Cs6NbF12 (R-3, #148) by DFT-r2SCAN -> magnetisation μ_0M 0.021 T, electron spin polarisation at ε_F -100 %
La2InSn (Amm2, #38) by DFT-r2SCAN -> magnetisation μ_0M 0.088 T, electron spin polarisation at ε_F 15 %
CuCl5 (P2/m, #10) by r2SCAN+rVV10 -> magnetisation μ_0M 0.073 T, electron spin polarisation at ε_F -9 %
Sr6CaH12 (R-3) by DFT-r2SCAN -> magnetisation μ_0M 0.045 T, electron spin polarisation at ε_F 31 %
Y3AuAl3 (C2/m, #12) by DFT-r2SCAN -> magnetisation μ_0M 0.035 T, electron spin polarisation at ε_F 23 %
Ti2MoAl3 (Cmmm, #65) by DFT-r2SCAN -> magnetisation μ_0M 0.033 T, electron spin polarisation at ε_F 5 %
Al3TiN4 (Pm-3m, #221) by DFT-r2SCAN -> magnetisation μ_0M 0.037 T, electron spin polarisation at ε_F 8 %
Mn7SiO12 (I41/acd) by r2SCAN+U -> magnetisation μ_0M 1.61 T
Ag5NiCl12 (C2/m, #12) by r2SCAN+U+rVV10 -> magnetisation μ_0M 0.028 T
Sc6CoAl3 (P21/m) by DFT-r2SCAN -> magnetisation μ_0M 0.002 T, electron spin polarisation at ε_F 5 %
CrFeAlB2 (Amm2) by DFT-r2SCAN -> magnetisation μ_0M 0.25 T, electron spin polarisation at ε_F 36 %
PbAl3(BO3)4 (R32, #155) by DFT-r2SCAN -> magnetisation μ_0M 0.047 T, electron spin polarisation at ε_F 50 %